Task: estimate the DD-RSH-CAM result for a molybdenum interstitial defect (Moᵢ) in cristobalite-like germanium diselenide [#122].
Answer: d_min(Mo–Se), q = +3 2.58 angstrom, d_min(Mo–Se), q = +2 2.58 angstrom, d_min(Mo–Se), q = +1 2.50 angstrom and d_min(Mo–Se), q = -3 2.48 angstrom